{"compound": "In-doped 4H-SiC (P6₃mc, 1.3×10²¹ cm⁻³, 2.78% of C sites substituted)", "system": "neutral dopant in a periodic supercell, hexagonal site with 4 Si neighbors, undoped r2SCAN lattice parameters, 3m site symmetry, without SOC", "method": "HSE06 on r2SCAN geometries", "remark": "not checked against measurements; another form is close in energy, and other methods may prefer it", "calculated mean energy of the minority-spin In p level in the gap (above the valence band edge) [eV]": 1.43, "calculated bottom of the minority-spin In p level in the gap (above the valence band edge) [eV]": 1.29, "calculated top of the minority-spin In p level in the gap (above the valence band edge) [eV]": 1.50, "filling of the minority-spin In p level in the gap [%]": 100, "share on In of the minority-spin In p level in the gap [%]": 33}